DD-PBE0 on HSE06 geometries run on h-boron nitride, antisite nitrogen on the boron sublattice, at the measured lattice, charge -1, spin 1/2, about Cs symmetry, nucleus: B with 3 N at 1.45 to 1.48 Å, 2.5 Å from the atom with the most spin, mean of 2 alike (remark: a lower, rearranged state exists) finished: isotropic hyperfine parameter a for ¹¹B = 10.4 MHz, b(¹¹B) (A∥ = a + 2b) = 2.06 MHz, ¹¹B quadrupolar coupling constant CQ = 3.41 MHz, spin density integrated over the atom's Voronoi cell = 0.032 electrons